Calculated properties

At the r2SCAN level, an O atom (bonded to 2 In and 1 Ga; 3.67 Å from the defect) at an O vacancy holding one H (charge -1; as H on metal; the missing O was bonded to 1 Ga and 2 Zn; nearest metals Zn at 2.0 Å, Zn at 2.0 Å, Ga at 2.1 Å, In at 2.6 Å and Ga at 3.3 Å) in a-InGaZnO (In:Ga:Zn = 5:1:3) (remark: such values missed their lab check; a learned potential made the glass; metals trap two of the electrons, and in HSE06 such forms are almost never as stable as charge +1) shows a ¹⁷O quadrupole coupling C_Q (eQV_zz/h) of 4.62 MHz and an electric field gradient asymmetry parameter of 0.88.
At the HSE06 on r²SCAN geometries level, an O atom (bonded to 2 Ga and 1 Zn; 2.65 Å from the defect) at interstitial H (charge -1; as H on metal; nearest metals Zn at 1.7 Å, Ga at 1.7 Å, Ga at 3.1 Å, Ga at 3.4 Å and Zn at 3.5 Å) in a-InGaZnO (In:Ga:Zn = 2:2:1) (remark: such values missed their lab check; a learned potential made the glass; usually not the lowest form at this charge) shows a ¹⁷O quadrupole coupling C_Q (eQV_zz/h) of 5.44 MHz.
According to HSE06 on r²SCAN geometries, an O atom (bonded to 1 Ga and 3 Zn; 3.01 Å from the defect) at an O vacancy holding one H (charge +1; as H on metal; the missing O was bonded to 1 Ga and 3 Zn; nearest metals Zn at 1.7 Å, Zn at 1.8 Å, Zn at 2.6 Å, Ga at 3.2 Å and Ga at 3.2 Å) in gallium zinc oxide (amorphous, 1 Ga per 1 Zn) (remark: such values missed their lab check; a learned potential made the glass; includes a lasting rearrangement of the glass) has a ¹⁷O quadrupole coupling C_Q (eQV_zz/h) of -2.26 MHz.
At the HSE06 on r²SCAN geometries level, an O atom (bonded to 3 Ga; 2.84 Å from the defect) at an O vacancy (charge +2; the missing O was bonded to 3 Ga; nearest metals Ga at 2.1 Å, Ga at 2.1 Å, Ga at 2.3 Å, Ga at 2.7 Å and Ga at 3.1 Å) in Ga2O3 in the amorphous phase (remark: such values missed their lab check; a learned potential made the glass) shows a ¹⁷O quadrupole coupling C_Q (eQV_zz/h) of 4.79 MHz.
According to HSE06 on r²SCAN geometries, an O atom (bonded to 1 In, 1 Ga and 2 Zn; 1.93 Å from the defect) at an O vacancy (charge +2; the missing O was bonded to 1 Ga and 3 Zn; nearest metals Zn at 1.8 Å, Ga at 2.0 Å, Zn at 2.8 Å, Zn at 2.8 Å and In at 3.5 Å) in low-density a-InGaZnO4 model with ρ = 5.24 g·cm⁻³ (remark: such values missed their lab check; a learned potential made the glass; includes a lasting rearrangement of the glass) has a ¹⁷O quadrupole coupling C_Q (eQV_zz/h) of 4.50 MHz.
At the HSE06 on r²SCAN geometries level, an O atom (bonded to 2 In and 1 Ga; 3.40 Å from the defect) at an O vacancy (charge 0; the missing O was bonded to 4 In; nearest metals In at 1.9 Å, In at 2.1 Å, In at 2.2 Å, Ga at 3.3 Å and In at 3.6 Å) in indium gallium oxide (amorphous, 1 In per 2 Ga) (remark: such values missed their lab check; a learned potential made the glass) shows a ¹⁷O quadrupole coupling C_Q (eQV_zz/h) of 3.84 MHz.
According to r2SCAN, an O atom (bonded to 1 In and 2 Ga; 3.33 Å from the defect) at interstitial H (charge -1; as H on metal; nearest metals Zn at 1.6 Å, Ga at 2.6 Å, Ga at 2.7 Å, Ga at 3.1 Å and Ga at 3.1 Å) in a-InGaZnO (In:Ga:Zn = 2:3:1) (remark: such values missed their lab check; a learned potential made the glass; usually not the lowest form at this charge) has a ¹⁷O quadrupole coupling C_Q (eQV_zz/h) of 4.67 MHz and an electric field gradient asymmetry parameter of 0.65.
At the r2SCAN level, an O atom (bonded to 2 In and 2 Ga; to 1 In and 3 Ga without the defect; 3.93 Å from the defect) at interstitial H (charge +1; as a hydroxyl; nearest metals Ga at 2.3 Å, Zn at 2.4 Å, Ga at 2.8 Å, In at 3.1 Å and Zn at 3.2 Å) in amorphous In-Ga-Zn oxide (In:Ga:Zn = 4:2:3) (remark: such values missed their lab check; a learned potential made the glass) shows a ¹⁷O quadrupole coupling C_Q (eQV_zz/h) of -2.93 MHz and an electric field gradient asymmetry parameter of 0.38.